First-principles data

MoRe3Al2 in P4mm by DFT-r2SCAN => ΔEf -0.3 eV/atom
La8PdTa6MoO32 in P1 by r2SCANh => ΔEf -3.3 eV/atom
rhombohedral OsPt3 in R-3m, rhombohedral by DFT-r2SCAN => ΔEf 0.1 eV/atom
trigonal Mg2Sn5Te8 in P-3m1, trigonal by DFT-PBEsol => ΔEf -0.3 eV/atom